{"compound": "orthorhombic Sc2C", "space_group": "Pnnm, orthorhombic", "method": "r²SCAN", "Bader partial charge averaged over Sc sites [e]": 1.24, "Bader partial charge averaged over C sites [e]": -2.49}
{"compound": "orthorhombic CaAgZn", "space_group": "Ima2, orthorhombic", "method": "r²SCAN", "Bader partial charge averaged over Ca sites [e]": 1.38, "Bader partial charge averaged over Ag sites [e]": -0.85, "Bader partial charge averaged over Zn sites [e]": -0.53}